Compound  System  Theory  Remark  Maximum restoring force on the departing fragment [eV/Å]  Rise of the departing fragment at the peak restoring force [Å]
hydroxylated monoclinic HfO2(001), with 7.6 bridging OH per nm², then modified (OH replaced by F: 5.7 per nm²)  recoil ejection of HfF from the surface, single trajectory, E_recoil = 16.4 eV, HfF with its bridging ligands kicked collectively along the outward normal, 4 Hf–O + 1 Hf–F + 1 F–Hf bonds to the surface, Hf depth 1.16 Å below the top atom, cell area 1.06 nm², 0 K, leaving fragment = kicked atoms + ligands still attached − any lost  r²SCAN molecular dynamics  may be off, as the trajectory didn't conserve energy well  6.83  2.31